DFT results

Within r²SCAN, a substitutional palladium dopant in bcc iron (6.25% Pd) is found to have a lattice parameter along the a axis of 2.887 Å, an average distance from the dopant site to its 8 nearest neighbors of 2.545 Å and an atomic volume change ΔΩ/Ω0 of 2.082 %.
Within rVV10, an iodine-for-selenium substitution (site 3 of 6) in HfPt₄S₄Se₆ (space group Cm) (1 in 12) is found to have a calculated HOMO-LUMO gap of 0.000 eV.
Within PBEsol, the (001) surface of Pu2Pt (space group Pnma) (18.4 Å film) is found to have a surface energy per unit area of 1.21 J m-2.
Mg6Zn2SeS5Te2 (space group Fmm2) was studied in PBEsol, where its cell volume per atom equals 24.4 Å3/atom.